Q: What does ωB97M-V/SMD//B3LYP-D4 give for the aqueous cleavage of the Ga-N bond of [Ga(OH)3-NH2]⁻ (a cluster model of GaN in an alkali) by water (3 extra explicit H2O, pure water, hydrolysis reaction) (remark: this method missed its lab check; includes the metal's uptake of water; the metal may hold too few waters)?
A: The ΔE_elec of the reactant complex vs. separated reactants is -96.6 kJ/mol, the transition-state electronic energy for Ga–N bond cleavage relative to separated reactants is -79.7 kJ/mol and the electronic energy change from the isolated reactants to the product complex is -92.8 kJ/mol.

Q: What does ωB97M-V/SMD//B3LYP-D4 give for the aqueous cleavage of the Si-N bond of SiCl(OH)2-NHSiH3 (a cluster model of nitride with leftover Cl) by F⁻ (3 further explicit waters, etchant at 1 mol/L, associative path) (remark: this method missed its lab check)?
A: The ΔE_elec of the reactant complex vs. separated reactants is -63.4 kJ/mol, the ΔE‡_el (separated reactants → TS1, Si-F bond formation) is -50.4 kJ/mol, the electronic energy of the adduct intermediate relative to the separated reactants is -95.3 kJ/mol, the electronic energy of the second transition state (Si–N bond breaking with 2 hydrogen transfers) with respect to the isolated reactants is 9.8 kJ/mol and the electronic energy change from the isolated reactants to the product complex is -108.7 kJ/mol.

Task: estimate the ωB97M-V/SMD//B3LYP-D4 result for neutral Si–N hydrolysis of Si(OH)3-NHSiH3 (Si3N4 cluster model) in water (microsolvated by 3 additional waters, in pure water, associative channel) (remark: this method missed its lab check).
Answer: ΔE_elec of the reactant complex vs. separated reactants -41.2 kJ/mol, relative electronic energy of TS1 (Si–O formation and 2 H transfers, separated reactants taken as zero) 35.7 kJ/mol, electronic energy of the adduct intermediate relative to the separated reactants -39.4 kJ/mol, relative electronic energy of TS2 (Si-N scission, separated reactants as zero) -32.9 kJ/mol and electronic energy change from the isolated reactants to the product complex -70.0 kJ/mol

Task: estimate the ωB97M-V/SMD//B3LYP-D4 result for the aqueous cleavage of the Sn-O bond of Sn(OH)3-OSi(OH)3 (a cluster model of a silicate of Sn) by acid hydrolysis with H3O⁺ (3 further explicit waters, etchant at 1 mol/L, hydrolysis) (remark: this method missed its lab check; includes the metal's uptake of water; the metal may hold too few waters; forms with a further bridge, which can be much lower, were left out).
Answer: ΔE_elec of the reactant complex vs. separated reactants -126.6 kJ/mol, transition-state electronic energy for Sn–O bond cleavage relative to separated reactants -80.6 kJ/mol and electronic energy change from the isolated reactants to the product complex -89.6 kJ/mol

Q: What does ωB97M-V/SMD//B3LYP-D4 give for Ge–Si scission in SiGe by F⁻(aq) with NH4⁺(aq) (cluster model: GeH2(SiH3)-SiH3) (direct reaction with 1 M pre-associated etchant without forming an adduct, 3 extra explicit solvent waters) (remark: this method missed its lab check)?
A: The ΔE_elec of the reactant complex vs. separated reactants is -23.0 kJ/mol, the electronic energy of the first transition state relative to the separated reactants (Ge-F forms, Ge-O forms and Ge-Si breaks) is 118.7 kJ/mol, the electronic energy of intermediate IM (target bond cleaved, entering group bonded to the central atom) measured from the separated-reactant limit is 114.0 kJ/mol, the second-step (H transfer) transition-state electronic energy relative to the reactants at infinite separation is 125.1 kJ/mol and the electronic energy change from the isolated reactants to the product complex is 1.3 kJ/mol.

Q: What does ωB97M-V/SMD//B3LYP-D4 give for wet-chemical Si-H bond oxidation by aqueous H2O2 in a SiH2(SiH3)-H cluster representing silicon (oxidation in a single elementary step, 1 molar etchant, 3 more waters included explicitly) (remark: this method missed its lab check)?
A: The ΔE_elec of the reactant complex vs. separated reactants is -16.2 kJ/mol, the electronic energy of the transition state relative to the separated reactants (Si-O forms, H-O forms, Si-H breaks and O-O breaks) is 101.3 kJ/mol and the electronic energy change from the isolated reactants to the product complex is -445.4 kJ/mol.

Task: estimate the ωB97M-V/SMD//B3LYP-D4 result for HF attack on a SiH2(OH)-GeH3 cluster representing SiGe with Si–Ge bond rupture in aqueous medium (with 3 extra explicit water molecules and 1 M etchant, via an associative route) (remark: this method missed its lab check).
Answer: ΔE_elec of the reactant complex vs. separated reactants -29.8 kJ/mol, relative electronic energy of TS1 (Si–F formation and 2 H transfers, separated reactants taken as zero) 0.0 kJ/mol, first-intermediate (adduct) electronic energy relative to the free reactants -4.5 kJ/mol, relative electronic energy of TS2 (Si-Ge scission, separated reactants as zero) 13.1 kJ/mol, electronic energy of the post-cleavage intermediate Int2 (new ligand on the central atom) relative to the separated-reactant asymptote -0.6 kJ/mol and ΔE(TS3) vs. separated reactants (2 H transfers) 11.8 kJ/mol

Q: What does ωB97M-V/SMD//B3LYP-D4 give for HF attack on a Ga(OH)2(H2O)-NHGa(OH)2(H2O) cluster representing GaN with Ga–N bond rupture in aqueous medium (pathway with the entering group first bound to the metal, at 1 M etchant with 3 more explicit waters) (remark: this method missed its lab check; includes the metal's uptake of water; the metal may hold too few waters; forms with a further bridge, which can be much lower, were left out)?
A: The ΔE_elec of the reactant complex vs. separated reactants is -85.6 kJ/mol, the electronic energy change from the isolated reactants to the first TS (gallium–fluorine bond formation and hydrogen transfer) is -50.4 kJ/mol, the electronic energy of the pre-cleavage intermediate bearing a new non-water ligand on the metal, referenced to the free reactants is -106.6 kJ/mol, the relative electronic energy of TS2 (Ga-N scission, separated reactants as zero) is -39.8 kJ/mol and the electronic energy change from the isolated reactants to the product complex is -109.7 kJ/mol.

Q: What does ωB97M-V/SMD//B3LYP-D4 give for the aqueous Ge(OH)3-SiH3 + F⁻ reaction (Ge–Si cleavage, SiGe cluster model) (with 3 extra explicit water molecules and 1 M etchant, via an associative route) (remark: this method missed its lab check)?
A: The ΔE_elec of the reactant complex vs. separated reactants is -56.8 kJ/mol, the ΔE‡_el (separated reactants → TS1, Ge-F bond formation) is -40.4 kJ/mol, the first-intermediate (adduct) electronic energy relative to the free reactants is -48.8 kJ/mol, the relative electronic energy of TS2 (Ge-Si scission, separated reactants as zero) is 71.7 kJ/mol, the electronic energy of the post-cleavage intermediate Int2 (new ligand on the central atom) relative to the separated-reactant asymptote is 65.5 kJ/mol and the electronic energy of the hydrogen-transfer transition state (TS3) referenced to the infinitely separated reactants is 79.5 kJ/mol.

Q: What does ωB97M-V/SMD//B3LYP-D4 give for the aqueous oxidation of the Si-Si bond of Si(SiH3)(NH2)(OH)-SiH3 (a cluster model of silicon with nitrogen) by peracetic acid (3 further explicit waters, etchant at 1 mol/L, multistep oxidation) (remark: this method missed its lab check)?
A: The ΔE_elec of the reactant complex vs. separated reactants is -40.3 kJ/mol, the ΔE‡_el (separated reactants → TS1, Si-O bond formation) is -22.9 kJ/mol, the electronic energy of the adduct intermediate relative to the separated reactants is -75.9 kJ/mol, the electronic energy of the second transition state relative to the separated reactants (2 Si-O bonds form, Si-Si breaks and O-O breaks) is -34.1 kJ/mol and the electronic energy change from the isolated reactants to the product complex is -628.2 kJ/mol.

Q: What does ωB97M-V/SMD//B3LYP-D4 give for the reaction of SiH3-NHSiH3 (H-rich nitride or polysilazane model cluster) with liquid water to break the Si–N bond with the aid of H3PO4 (with 3 extra explicit water molecules and 1 M etchant, via an associative route) (remark: this method missed its lab check)?
A: The ΔE_elec of the reactant complex vs. separated reactants is -18.8 kJ/mol, the ΔE‡_el (separated reactants → TS1, Si-O bond formation) is -15.8 kJ/mol, the electronic energy of the adduct intermediate relative to the separated reactants is -38.2 kJ/mol, the ΔE(TS2, Si–N cleavage + H transfer) vs. separated reactants is -35.4 kJ/mol and the electronic energy change from the isolated reactants to the product complex is -77.4 kJ/mol.

Q: What does ωB97M-V/SMD//B3LYP-D4 give for HF-assisted hydrolysis of the Si–F bond in Si(OSiH3)2(OH)–F (a cluster model of fluorinated SiO2) in aqueous solution (with 3 extra explicit water molecules and 1 M etchant, via an associative route) (remark: this method missed its lab check)?
A: The ΔE_elec of the reactant complex vs. separated reactants is -34.6 kJ/mol, the ΔE‡_el (separated reactants → TS1, Si-O bond formation) is -20.4 kJ/mol, the first-intermediate (adduct) electronic energy relative to the free reactants is -33.8 kJ/mol, the second-step (H transfer) transition-state electronic energy relative to the reactants at infinite separation is -9.8 kJ/mol, the electronic energy ΔE of intermediate 2 (adduct) referenced to the free reactants is -15.8 kJ/mol and the E_elec of the Si–F cleavage/H-transfer transition state TS3 relative to the sum of the isolated reactant energies is 0.2 kJ/mol.

Task: estimate the ωB97M-V/SMD//B3LYP-D4 result for the aqueous cleavage of the Si-C bond of Si(OH)3-CH2SiH3 (a cluster model of SiC or SiCO) by OH⁻ with N(CH3)4⁺ (3 further explicit waters, etchant at 1 mol/L, its parts already together, associative path) (remark: this method missed its lab check).
Answer: ΔE_elec of the reactant complex vs. separated reactants -87.0 kJ/mol, ΔE‡_el (separated reactants → TS1, Si-O bond formation) -28.5 kJ/mol, electronic energy of the adduct intermediate relative to the separated reactants -59.1 kJ/mol, ΔE(TS2, Si–C cleavage + H transfer) vs. separated reactants 14.4 kJ/mol and electronic energy change from the isolated reactants to the product complex -158.9 kJ/mol

Task: estimate the ωB97M-V/SMD//B3LYP-D4 result for the aqueous oxidation of the Ge-Ge bond of GeF3-GeH3 (a cluster model of germanium) by peracetic acid (3 further explicit waters, etchant at 1 mol/L, multistep oxidation) (remark: this method missed its lab check).
Answer: ΔE_elec of the reactant complex vs. separated reactants -29.6 kJ/mol, electronic energy of the first transition state relative to the separated reactants (Ge-O forms, Ge-Ge breaks and H transfer) -18.8 kJ/mol, electronic energy of the first intermediate relative to the separated reactants (with the bond broken and nothing in its place) -48.0 kJ/mol, second-step (H transfer) transition-state electronic energy relative to the reactants at infinite separation -44.8 kJ/mol, electronic energy of the second intermediate relative to the separated reactants (with the bond broken and nothing in its place) -45.2 kJ/mol and electronic energy of the third intermediate relative to the separated reactants (with the bond broken and nothing in its place) -59.9 kJ/mol

Task: estimate the ωB97M-V/SMD//B3LYP-D4 result for the aqueous reaction in which HCl breaks the Ge-Ge bond of the Ge model cluster GeH2(GeH3)-GeH3 (direct reaction with 1 M pre-associated etchant without forming an adduct, 3 extra explicit solvent waters) (remark: this method missed its lab check).
Answer: ΔE_elec of the reactant complex vs. separated reactants -25.4 kJ/mol, electronic energy of the transition state relative to the separated reactants (Ge-Cl forms, Ge-Ge breaks and 2 H transfers) 107.5 kJ/mol and electronic energy change from the isolated reactants to the product complex -24.1 kJ/mol

Task: estimate the ωB97M-V/SMD//B3LYP-D4 result for hydrolysis of the Si–O bond in the SiO2 cluster model Si(OSiH3)2Cl-OSiH3 by H2O in aqueous solution (microsolvated by 3 additional waters, in pure water, associative channel) (remark: this method missed its lab check).
Answer: ΔE_elec of the reactant complex vs. separated reactants -26.5 kJ/mol, ΔE‡_el (separated reactants → TS1, Si-O bond formation) -12.0 kJ/mol, first-intermediate (adduct) electronic energy relative to the free reactants -24.2 kJ/mol, second-step (H transfer) transition-state electronic energy relative to the reactants at infinite separation 6.9 kJ/mol, electronic energy ΔE of intermediate 2 (adduct) referenced to the free reactants -5.7 kJ/mol and electronic energy of the hydrogen-transfer transition state (TS3) referenced to the infinitely separated reactants -1.4 kJ/mol

Q: What does ωB97M-V/SMD//B3LYP-D4 give for the aqueous cleavage of the Si-Ge bond of SiHF2-GeH3 (a cluster model of SiGe) by water (3 further explicit waters, in pure water, associative path) (remark: this method missed its lab check)?
A: The ΔE_elec of the reactant complex vs. separated reactants is -24.3 kJ/mol, the relative electronic energy of TS1 (Si–O formation and 2 H transfers, separated reactants taken as zero) is 3.0 kJ/mol, the electronic energy of the adduct intermediate relative to the separated reactants is -26.8 kJ/mol, the electronic energy of the second transition state (Si–Ge bond breaking with 2 hydrogen transfers) with respect to the isolated reactants is 26.6 kJ/mol and the electronic energy change from the isolated reactants to the product complex is -124.7 kJ/mol.

Task: estimate the ωB97M-V/SMD//B3LYP-D4 result for the aqueous cleavage of the Ga-O bond of Ga(OH)2(H2O)-OGa(OH)2(H2O) (a cluster model of Ga2O3) by OH⁻ (3 further explicit waters, etchant at 1 mol/L, hydrolysis) (remark: this method missed its lab check; includes the metal's uptake of water; the metal may hold too few waters; forms with a further bridge, which can be much lower, were left out).
Answer: ΔE_elec of the reactant complex vs. separated reactants -149.9 kJ/mol, transition-state electronic energy for Ga–O bond cleavage relative to separated reactants -121.4 kJ/mol and electronic energy change from the isolated reactants to the product complex -130.6 kJ/mol

Q: What does ωB97M-V/SMD//B3LYP-D4 give for the oxidation reaction between aqueous ethaneperoxoic acid and the silicon-germanium bond of Si(OSiH3)3-GeH3 (cluster representation of SiGe with its native oxide on top) (reactants plus 3 explicit H2O, etchant conc. 1 M, multistep oxidative route) (remark: this method missed its lab check)?
A: The ΔE_elec of the reactant complex vs. separated reactants is -40.6 kJ/mol, the electronic energy change from the isolated reactants to the first TS (silicon–oxygen bond formation and hydrogen transfer) is 5.1 kJ/mol, the electronic energy of the adduct intermediate relative to the separated reactants is -3.5 kJ/mol, the electronic energy of the second transition state relative to the separated reactants (Ge-O forms, Si-Ge breaks, O-O breaks and 2 H transfers) is 11.1 kJ/mol and the electronic energy change from the isolated reactants to the product complex is -527.4 kJ/mol.

Q: What does ωB97M-V/SMD//B3LYP-D4 give for the aqueous cleavage of the Si-H bond of Si(OSiH3)3-H (a cluster model of silicon's native oxide) by water (helped by F⁻) (with 3 extra explicit water molecules and 1 M etchant, via an associative route) (remark: this method missed its lab check)?
A: The ΔE_elec of the reactant complex vs. separated reactants is -28.8 kJ/mol, the electronic energy change from the isolated reactants to the first TS (silicon–oxygen bond formation and hydrogen transfer) is 7.3 kJ/mol, the electronic energy of the adduct intermediate relative to the separated reactants is -12.0 kJ/mol, the electronic energy change from the separated reactants to the second transition state, in which the Si–H bond is cleaved and H is transferred is 23.1 kJ/mol and the electronic energy change from the isolated reactants to the product complex is -108.6 kJ/mol.

Task: estimate the ωB97M-V/SMD//B3LYP-D4 result for the oxidative attack of aqueous HO2⁻ on the Ge–Sn bond of the GeH3–SnH3 cluster model of GeSn (oxidation in a single elementary step, 1 molar etchant, 3 more waters included explicitly) (remark: this method missed its lab check).
Answer: ΔE_elec of the reactant complex vs. separated reactants -22.9 kJ/mol, electronic energy of the transition state relative to the separated reactants (Ge-O forms, Sn-O forms, Ge-Sn breaks, O-O breaks and H transfer) 55.6 kJ/mol and electronic energy change from the isolated reactants to the product complex -376.8 kJ/mol

Q: What does ωB97M-V/SMD//B3LYP-D4 give for the aqueous cleavage of the Si-O bond of Si(OH)F2-OH by OH⁻ (with 3 extra explicit water molecules and 1 M etchant, via an associative route) (remark: this method missed its lab check)?
A: The ΔE_elec of the reactant complex vs. separated reactants is -112.1 kJ/mol, the electronic energy change from the isolated reactants to the first TS (silicon–oxygen bond formation and hydrogen transfer) is -58.4 kJ/mol, the electronic energy of the adduct intermediate relative to the separated reactants is -139.3 kJ/mol, the electronic energy of the second transition state (Si–O bond breaking with 2 hydrogen transfers) with respect to the isolated reactants is -58.6 kJ/mol and the electronic energy change from the isolated reactants to the product complex is -139.2 kJ/mol.

Task: estimate the ωB97M-V/SMD//B3LYP-D4 result for HF2⁻-mediated Si–Sn bond scission in the SiGeSn model cluster SiF3-SnH3 in water (with 3 extra explicit water molecules and 1 M etchant, via an associative route) (remark: this method missed its lab check).
Answer: ΔE_elec of the reactant complex vs. separated reactants -31.6 kJ/mol, first-intermediate (adduct) electronic energy relative to the free reactants -73.5 kJ/mol, electronic energy of the second transition state relative to the separated reactants (Si-F forms and H transfer) -63.6 kJ/mol, electronic energy ΔE of intermediate 2 (adduct) referenced to the free reactants -93.3 kJ/mol, electronic energy of the silicon–tin bond cleavage transition state (TS3) referenced to the infinitely separated reactants -82.3 kJ/mol and electronic energy of the third intermediate relative to the separated reactants (with the bond broken and a new group on the center) -92.7 kJ/mol

Q: What does ωB97M-V/SMD//B3LYP-D4 give for the aqueous cleavage of the Si-O bond of Si(OH)-O at a corner of the cube Si8O12, whose other corners bear H (a cluster model of SiO2) by HF with H3O⁺ (associative mechanism, 3 additional explicit waters, preformed etchant complex at 1 mol/L) (remark: this method missed its lab check)?
A: The ΔE_elec of the reactant complex vs. separated reactants is -35.5 kJ/mol, the electronic energy change from the isolated reactants to the first TS (silicon–fluorine bond formation and hydrogen transfer) is 25.8 kJ/mol, the first-intermediate (adduct) electronic energy relative to the free reactants is -64.1 kJ/mol, the second-step (H transfer) transition-state electronic energy relative to the reactants at infinite separation is -45.8 kJ/mol, the electronic energy ΔE of intermediate 2 (adduct) referenced to the free reactants is -45.1 kJ/mol and the E_elec of the Si–O cleavage/H-transfer transition state TS3 relative to the sum of the isolated reactant energies is -8.9 kJ/mol.